| crystal | space group | system | theory | remark | result |
|---|---|---|---|---|---|
| carbon | Fd3̄m, No. 227 | tungsten at an interstitial site (Wᵢ) | DD-RSH-CAM | a lower state may be missing; not converged with the cell's size; this method missed its lab check on levels | ZPL of the conduction-band-to-defect transition (initial charge state +1) 4.50 eV; Franck-Condon shift dFC for capture of an electron by a center of charge +1 0.43 eV; average phonon energy ⟨ħω⟩ for electron trapping at a defect of charge +1 102 meV; lower bound on the Huang–Rhys factor S for electron capture in charge state +1 4.3; classical energy barrier to non-radiative electron capture by the defect in charge state +1 9.54 eV; emission peak energy for radiative electron capture in charge state +1 4.07 eV |
| indium gallium zinc oxide | R3m, No. 160 | potassium incorporated on the gallium sublattice (K_Ga) | HSE06 hybrid DFT | may be too deep | ZPL of the conduction-band-to-defect transition (initial charge state -1) 1.53 eV; Franck-Condon shift dFC for capture of an electron by a center of charge -1 1.14 eV; average phonon energy ⟨ħω⟩ for electron trapping at a defect of charge -1 42 meV; lower bound on the Huang–Rhys factor S for electron capture in charge state -1 27.4; classical energy barrier to non-radiative electron capture by the defect in charge state -1 0.03 eV |
| YAl₃N₄ | Cm, No. 8 | copper incorporated on the aluminum sublattice (Cu_Al), an ordered alloy, on the 2a site with 4 N neighbours at a mean 1.96 Å | r2SCAN with HSE06 band edges | this method missed its lab check on levels | zero-phonon energy for hole capture at a centre of charge -2 2.29 eV; Franck–Condon shift for hole capture at charge -2 0.73 eV; mean energy of the phonons coupled to hole capture by a centre of charge -2 47 meV; HR factor S, lower limit (h⁺ capture, charge state -2) 15.6; ΔEb (classical, nonradiative hole capture, q = -2) 0.83 eV; 300 K emission peak width (FWHM) for capture of a VBM hole by the -2 charge state 0.51 eV |
| rutile GeO2 | P42/mnm | C on Ge's site | r2SCAN with HSE06 band edges + a polaron self-interaction correction | - | ZPL of the conduction-band-to-defect transition (initial charge state +1) 2.59 eV; Franck-Condon shift dFC for capture of an electron by a center of charge +1 0.99 eV; average phonon energy ⟨ħω⟩ for electron trapping at a defect of charge +1 78 meV; lower bound on the Huang–Rhys factor S for electron capture in charge state +1 12.8; classical energy barrier to non-radiative electron capture by the defect in charge state +1 0.65 eV; PL band width W(300 K) for electron capture by the +1 state 0.69 eV |